Simulation summary

MnSmSi [P4/nmm] was studied in r²SCAN, where its CIELAB lightness L* equals 75, its a* value equals 1, its CIE b* equals 4 and its CIELAB chroma C* equals 4.
Within r²SCAN, CuCeBaS4 [P21/m] is found to have a CIELAB lightness L* of 59, an a* value of 4, a CIE b* of 12 and a CIELAB chroma C* of 13.
In7Pt2Ca [I4/mmm] was studied in r²SCAN, where its CIELAB lightness L* equals 85, its a* value equals 0.00, its CIE b* equals -2 and its CIELAB chroma C* equals 2.
Al2Au5La [Immm] was studied in r²SCAN, where its CIELAB lightness L* equals 85, its a* value equals 0.00, its CIE b* equals 10 and its CIELAB chroma C* equals 10.
Ca2AgAu [Amm2] was studied in r²SCAN, where its CIELAB lightness L* equals 81, its a* value equals 3, its CIE b* equals 0.00 and its CIELAB chroma C* equals 3.
Within r²SCAN, Ca5Ag4Sn [P4/mmm] is found to have a CIELAB lightness L* of 80, an a* value of 5, a CIE b* of 7 and a CIELAB chroma C* of 9.
Mo4W2V5 [C2/m] was studied in r²SCAN, where its CIELAB lightness L* equals 81, its a* value equals 0.00, its CIE b* equals 2 and its CIELAB chroma C* equals 2.
Within r²SCAN, Y8P3NS4 [R-3m] is found to have a CIELAB lightness L* of 39, an a* value of 10, a CIE b* of -23 and a CIELAB chroma C* of 25.